rhombohedral barium silver lead chloride BaAg$_2$PbCl$_6$ in R3
functional: r²SCAN+rVV10 shifted to the HSE06 gap
refractive index at 589 nm (across c): 1.97
refractive index at 589 nm (along c): 1.91

monoclinic CeBaGeO$_5$ in C2/c
functional: r²SCAN shifted to the HSE06 gap
refractive index at 589 nm (at 11° from a): 1.87
refractive index at 589 nm (along b): 1.91
refractive index at 589 nm (at 11° from c): 1.97

tetragonal Pa$_2$Ba$_3$As$_2$O$_5$ in I4/mmm
functional: r²SCAN shifted to the HSE06 gap + SOC
refractive index at 589 nm (across c): 2.74
refractive index at 589 nm (along c): 3.14

monoclinic potassium magnesium zinc bromide KMgZnBr$_5$ in C2/c
functional: r²SCAN+rVV10 shifted to the HSE06 gap
refractive index at 589 nm (at 5° from a): 1.82
refractive index at 589 nm (along b): 1.83
refractive index at 589 nm (nearly perpendicular to the ab plane): 1.85

Na3Sr2OsO6 in C2/m
functional: r²SCAN shifted to the HSE06 gap
refractive index at 589 nm (at 5° from c): 1.96
refractive index at 589 nm (nearly perpendicular to the bc plane): 1.99
refractive index at 589 nm (along b): 2.00

monoclinic lithium indium plutonium chloride LiInPu$_2$Cl$_8$ in P2/m
functional: r²SCAN+rVV10 shifted to the HSE06 gap
refractive index at 589 nm (at 29° from a): 1.85
refractive index at 589 nm (at 34° from c): 1.90
refractive index at 589 nm (along b): 1.91

orthorhombic MgCa$_2$AsP in Cmc2$_1$
functional: r²SCAN shifted to the HSE06 gap
refractive index at 589 nm (along a): 3.09
refractive index at 589 nm (along b): 3.08
refractive index at 589 nm (along c): 3.07

rhombohedral strontium silver lead bromide SrAg$_2$PbBr$_6$ in R$\bar{3}$
functional: r²SCAN shifted to the HSE06 gap + SOC
refractive index at 589 nm (across c): 2.12
refractive index at 589 nm (along c): 2.17

trigonal MgBiIO$_6$ in P312
functional: r²SCAN shifted to the HSE06 gap
refractive index at 589 nm (across c): 2.17
refractive index at 589 nm (along c): 2.18

CuS2O5 in C2/c
functional: r²SCAN+rVV10 shifted to the HSE06 gap
refractive index at 589 nm (perpendicular to the bc plane): 1.86
refractive index at 589 nm (along b): 1.97
refractive index at 589 nm (along c): 2.19

K2Ba3Br8 in Cmmm
functional: r²SCAN+rVV10 shifted to the HSE06 gap
refractive index at 589 nm (along a): 1.78
refractive index at 589 nm (along b): 1.76
refractive index at 589 nm (along c): 1.78

orthorhombic Pa$_2$FeGeO$_8$ in Cmmm
functional: r²SCAN+U shifted to the HSE06 gap
refractive index at 589 nm (along a): 2.09
refractive index at 589 nm (along b): 2.24
refractive index at 589 nm (along c): 2.23

BaHgPdF6 in C2
functional: r²SCAN shifted to the HSE06 gap
refractive index at 589 nm (along a): 1.70
refractive index at 589 nm (perpendicular to the ab plane): 1.78
refractive index at 589 nm (along b): 1.83

trigonal TiBe$_2$Ca$_3$Si$_2$As$_6$O$_{20}$ in P$\bar{3}$c1
functional: r²SCAN shifted to the HSE06 gap
refractive index at 589 nm (across c): 1.89
refractive index at 589 nm (along c): 1.85

Rb2Cr2SnSe6 in C2/m
functional: r²SCAN+rVV10 shifted to the HSE06 gap
refractive index at 589 nm (perpendicular to the ab plane): 2.69
refractive index at 589 nm (along a): 3.60
refractive index at 589 nm (along b): 3.69

3R-TaSe$_2$
functional: r²SCAN+rVV10 shifted to the HSE06 gap
refractive index at 589 nm (across c): 3.01
refractive index at 589 nm (along c): 2.74

GeTa(PO4)3 in R3c
functional: r²SCAN shifted to the HSE06 gap
refractive index at 589 nm (across c): 1.71
refractive index at 589 nm (along c): 1.69

triclinic VRb$_2$Te$_2$S in P$\bar{1}$
functional: r²SCAN+rVV10 shifted to the HSE06 gap
refractive index at 589 nm (at 14° from a): 2.14
refractive index at 589 nm (at 32° from b): 2.77
refractive index at 589 nm (nearly perpendicular to the ab plane): 2.88

rhombohedral PbLiSeI in R3m
functional: r²SCAN+rVV10 shifted to the HSE06 gap
refractive index at 589 nm (across c): 2.95
refractive index at 589 nm (along c): 2.99

orthorhombic ScTlP$_2$S$_6$ in Fdd2
functional: r²SCAN+rVV10 shifted to the HSE06 gap
refractive index at 589 nm (along a): 2.31
refractive index at 589 nm (along b): 2.37
refractive index at 589 nm (along c): 2.49

KPdHCl6 in P-1
functional: r²SCAN+rVV10 shifted to the HSE06 gap
refractive index at 589 nm (at 19° from b): 2.41
refractive index at 589 nm (at 41° from c): 2.71
refractive index at 589 nm (at 43° from a): 2.93

Cu2ZrSe2S in C2/m
functional: r²SCAN shifted to the HSE06 gap
refractive index at 589 nm (along b): 3.45
refractive index at 589 nm (at 9° from a): 3.42
refractive index at 589 nm (nearly perpendicular to the ab plane): 3.75

tetragonal lithium thallium aluminum oxide Li$_2$TlAlO$_4$ in I$\bar{4}$2m
functional: r²SCAN shifted to the HSE06 gap
refractive index at 589 nm (across c): 2.00
refractive index at 589 nm (along c): 1.94

tetragonal K$_2$CdZr(C$_2$O$_4$)$_4$·8H$_2$O in I$\bar{4}$
functional: r²SCAN+rVV10 shifted to the HSE06 gap
refractive index at 589 nm (across c): 1.61
refractive index at 589 nm (along c): 1.59

PuSrTl2Se4 in P2/m, #10
functional: r²SCAN+rVV10 shifted to the HSE06 gap
refractive index at 589 nm (at 35° from a): 2.41
refractive index at 589 nm (at 53° from c): 2.64
refractive index at 589 nm (along b): 2.98

orthorhombic Al$_{10}$Ge$_2$O$_{19}$ in Cmc2$_1$
functional: r²SCAN shifted to the HSE06 gap
refractive index at 589 nm (along a): 1.65
refractive index at 589 nm (along b): 1.66
refractive index at 589 nm (along c): 1.66

orthorhombic bismuth gold oxide BiAuO$_3$ in Cmcm
functional: r²SCAN shifted to the HSE06 gap
refractive index at 589 nm (along a): 4.15
refractive index at 589 nm (along b): 2.47
refractive index at 589 nm (along c): 2.72

Cs2SnS4 in C2/m
functional: r²SCAN+rVV10 shifted to the HSE06 gap
refractive index at 589 nm (along b): 2.01
refractive index at 589 nm (at 22° from c): 2.08
refractive index at 589 nm (at 11° from a): 2.25

triclinic CdCs$_4$Ge$_2$O$_7$ in P$\bar{1}$
functional: r²SCAN shifted to the HSE06 gap
refractive index at 589 nm (at 18° from c): 1.70
refractive index at 589 nm (at 13° from a): 1.71
refractive index at 589 nm (at 41° from b): 1.75

P2Te2S9 in Cc
functional: r²SCAN+rVV10 shifted to the HSE06 gap
refractive index at 589 nm (at 32° from a): 3.45
refractive index at 589 nm (along b): 3.79
refractive index at 589 nm (at 21° from c): 4.13

orthorhombic GaZnON in Pca2$_1$
functional: r²SCAN shifted to the HSE06 gap
refractive index at 589 nm (along a): 2.18
refractive index at 589 nm (along b): 2.16
refractive index at 589 nm (along c): 2.20

monoclinic radium holmium silver sulfide RaHoAgS$_3$ in C2/m
functional: r²SCAN+rVV10 shifted to the HSE06 gap
refractive index at 589 nm (nearly perpendicular to the bc plane): 2.54
refractive index at 589 nm (at 4° from c): 2.58
refractive index at 589 nm (along b): 2.62